DFT results

Ag1 Al2 Sc2 (P4/mbm), Pt_Ag defect, on 1 of 6 sublattice sites by DFT (r2SCAN) -> density of states N(E) averaged over approximately E_F ± 0.4 eV 0.657 states/eV per atom
PtZnIn, (110) film, about 11 Å thick by DFT-PBEsol -> unit cell dimension a 4.344 angstrom, b-axis lattice constant 6.144 angstrom, average nearest-neighbor distance 2.607 angstrom, distance between the outermost atomic planes 8.970 angstrom